DFT results

crystal; space group; case; functional; remark; surface energy [J/m2]
Hf-Zr compound HfZr₂; P6/mmm, #191; (11-20) surface plane, film thickness 9.9 Å; BLYP; doubtful: it includes the strain energy of another functional's geometry; 1.32